Simulation summary

## the reaction Al(Me-amd)(CH3)2* → Al(CH3)2* + Me-amd* on Cu(111), Me-amd: N,N'-dimethylacetamidinate
harmonic transition-state theory on RPBE//rev-vdW-DF2 results
base-10 logarithm of the per-site reverse rate constant in s⁻¹ at 300 °C and unit coverages: 9.9
log10 of the fraction of gas-phase collisions with the surface that lead to reaction at 300 °C: -18.7

## corundum-type Ga2O3, Ti_Ga center, net charge +1 e
r2SCAN meta-GGA results
minimum principal value of the onsite force-constant tensor Φii of the titanium atom: 21.6 eV/Å²
on-site IFC of Ti (intermediate axis): 25.3 eV/Å²
largest eigenvalue of the on-site force-constant matrix of Ti: 25.3 eV/Å²

## vertical heterostructure of bottom MoS2 (AbA), middle WS2 (BaB) and top WS2 (AcA) monolayers, stacking listed bottom to top, anions in uppercase, layers strained to a common in-plane lattice constant
DFT-LDA results
remark: not checked against measurements; the LDA lacks long-range dispersion
binding energy per pair of adjacent layers: 12.43 meV Å⁻²

## gas-phase ion-pair formation e⁻ + Mo(MeCp)(CO)(NO) → Mo(MeCp)(NO)⁻ + CO⁺ + e⁻
ωB97M-V//ωB97X-D3(BJ) results
remark: not checked against measurements; the double hybrid and the other functionals disagree
thermochemical threshold Eth(0 K): 14.89 eV

## amorphous indium gallium zinc oxide with an atomic ratio of In:Ga:Zn = 2:1:3, Zn atom (bonded to 4 O; 3.50 Å from the defect) at interstitial H (charge -1; as H on metal; nearest metals Zn at 1.7 Å, In at 2.0 Å, Zn at 3.0 Å, In at 3.0 Å and Zn at 3.5 Å)
r2SCAN meta-GGA results
remark: such values missed their lab check; a learned potential made the glass; usually not the lowest form at this charge
C_Q(⁶⁷Zn): -25.3 MHz
asymmetry parameter of the nuclear quadrupole interaction: 0.76

## bilayer of WSSe (S-W-Se from the bottom) on MoSSe (S-Mo-Se from the bottom) in AbA CaC stacking, stacking listed bottom to top, anions in uppercase, layers strained to a common in-plane lattice constant
rev-vdW-DF2 results
remark: not checked against measurements; sensitive to the choice of valence shells
total energy referenced to the AbA BcB-stacked structure: 6.60 meV per unit cell
vdW gap d_vdW (atomic plane to atomic plane): 3.134 Å

## the gas-phase dissociative ionization e⁻ + AlHF2 → AlF2 + H⁺ + 2 e⁻
r²SCAN-D4//ωB97X-D3(BJ) results
remark: not checked against measurements
thermochemical threshold Eth(0 K): 17.07 eV

## decomposition of adsorbed CH3C to adsorbed CH3 and adsorbed atomic carbon on the Ru(10-15) surface
harmonic transition-state theory on rev-vdW-DF2 results
remark: this method missed its lab check on barriers
lg(k_fwd/s⁻¹) at 200 °C: 1.6
lg(k_fwd/s⁻¹) at 300 °C: 3.5
lg(k_fwd/s⁻¹) at 400 °C: 4.9
base-10 logarithm of the per-site reverse rate constant in s⁻¹ at 300 °C and unit coverages: 2.2

## beta-Si3N4, Zr_Si center, electrically neutral, 1x10^20 defects/cc
HSE06 (partly with r²SCAN force constants) + T-matrix and Boltzmann transport results
remark: the same calculation in r2SCAN missed its lab check; this method makes the pure crystal's conductivity far too high
average phonon-defect relaxation rate 1/τ at 2 THz, mass mismatch only: 0.78 ns⁻¹
average phonon-defect relaxation rate 1/τ at 3 THz, mass mismatch only: 6.8 ns⁻¹
average phonon-defect relaxation rate 1/τ at 4 THz, mass mismatch only: 23 ns⁻¹
average phonon-defect relaxation rate 1/τ at 6 THz, mass mismatch only: 150 ns⁻¹
average phonon-defect relaxation rate 1/τ at 8 THz, mass mismatch only: 88 ns⁻¹
average phonon-defect relaxation rate 1/τ at 12 THz, mass mismatch only: 59 ns⁻¹

## amorphous InGaZnO4, O atom (bonded to 1 In, 1 Ga and 2 Zn; to 1 In, 1 Ga and 1 Zn without the defect; 3.07 Å from the defect) at interstitial H (charge -1; as H on metal; nearest metals Ga at 1.7 Å, Zn at 1.7 Å, Ga at 3.0 Å, In at 3.3 Å and Ga at 3.4 Å)
HSE06 on r²SCAN geometries results
remark: such values missed their lab check; a learned potential made the glass; the structure isn't a minimum in HSE06; usually not the lowest form at this charge
C_Q(¹⁷O): -3.34 MHz

## loss of one H atom from adsorbed NH3 to the W(110) surface, leaving NH2* and H*
harmonic transition-state theory on optB88-vdW//rev-vdW-DF2 results
remark: the same calculation in rev-vdW-DF2 missed its lab check on barriers
lg(k_fwd/s⁻¹) at 200 °C: 4.1
lg(k_fwd/s⁻¹) at 300 °C: 5.5
lg(k_fwd/s⁻¹) at 400 °C: 6.5
base-10 logarithm of the per-site reverse rate constant in s⁻¹ at 300 °C and unit coverages: -1.9
log10 of the fraction of gas-phase collisions with the surface that lead to reaction at 300 °C: -0.3

## Cl-terminated Si(001)-(2×1) except at the reaction site, reaction SiH2Cl2(g) → SiHCl2* + H* (dissociative adsorption) at the two atoms of one dimer (bare Si and bare Si), 2.36 nm² surface cell
transition-state theory on HSE06-D3(BJ)//r²SCAN+rVV10 with a ωB97M-V cluster correction results
remark: r2SCAN+rVV10 missed its lab check on barriers
log10 k (s⁻¹) for barrier crossing from the adsorbed state, 800 °C: 9.7
log10 k (s⁻¹) for barrier crossing from the adsorbed state, 1000 °C: 10.1